Calculated properties

[ωB97M(2) with measured sublimation enthalpies] reaction Cu(acac)2(g) → Cu(s) + 15/8 CH3CCH(g) + 2 CH2CO(g) + 3/8 CO2(g) + 5/4 H2O(g), acac: acetylacetonate (remark: the same calculation in ωB97M-V missed its lab check): reaction enthalpy at 298 K = 5.07 eV
[ωB97M-V with measured sublimation enthalpies and rev-vdW-DF2's formation energy of the solid] reaction Sc(acac)3(g) + SiH3Cl(g) → ScSi(s) + 9/4 CH3C(O)CHCCH2(g) + 15/4 CO(g) + 19/4 H2(g) + HCl(g), acac: acetylacetonate (remark: this method missed its lab check): reaction enthalpy at 298 K = 13.57 eV